First-principles data

crystal & system & method & remark & closest bonding distance of adsorbate C to surface Y [Å] & closest bonding distance of adsorbate Mg to surface O [Å] & maximum change in Mg–C bond length upon adsorption [Å] & largest adsorption-induced change in C-C bond length [Å] \\
\hline
MgCp2 adsorbed on bare bixbyite Y2O3(111) & non-dissociative adsorption, θ = 0.52 nm⁻² & r2SCAN+rVV10 & partly dissociated, with a bond stretched by over 18% & 2.88 & 1.91 & 1.659 & -0.014 \\